Calculated properties

amorphous Si3N4 with 4.3 NH2 and 4.3 NH per 100 Å² versus amorphous SiO2 with 4.1 OH per 100 Å², initial uptake of MoCl5 after the inhibitor trimethoxy(propyl)silane (100 Pa; a full layer wherever it stays), partial pressure of the precursor: 10 Pa
functional: transition-state theory on rev-vdW-DF2//r2SCAN+rVV10 (no better than guessing on published processes)
remark: this method missed its lab check on sticking probabilities; first steps on ideal surfaces, not a film's selectivity; one patch of a glass that a learned potential made; the limits are for a further step that takes 1 s or no time; the slab has a lower form; this approach missed its lab check on selectivity; uptake on Si3N4 may be too high; uptake on SiO2 may be too low
log₁₀ of uptake rate on Si3N4 over SiO2 (lower limit, 550 °C): 1.5
log10 of the Si3N4/SiO2 uptake rate ratio, upper limit, at 550 °C: 2.5